Calculated properties

V10Si6C in P-31m, neutral vanadium vacancy (site 1 of 3), 34-atom cell, μi = μi(pure element) / DFT-PBEsol / E_f 2.2 eV
Mg5Cu in P-62m, (10-10) surface, 13.8 Å thick film / DFT (r2SCAN) (remark: doubtful) / density of states within about 0.2 eV of the Fermi energy 0.379 states/eV per atom
orthorhombic lanthanum tantalate, Bi-on-Ta substitution, 1 in every 4 substituted / hybrid DFT (HSE06) / lattice parameter a 3.971 Å / b-axis lattice constant 14.89 Å / unit-cell edge length c 5.654 Å / avg. dopant–NN distance (6 neighbors) 2.067 Å / volume change per atom 1.750 %
θ-alumina, (100) surface, 11.5 Å thick film / DFT (LDA) (remark: doubtful: it includes the strain energy of another functional's geometry) / surface energy 1.0 J m-2; vs measured: Al2O3 (phase not stated): mean surface energy = 0.905 J/m² (face)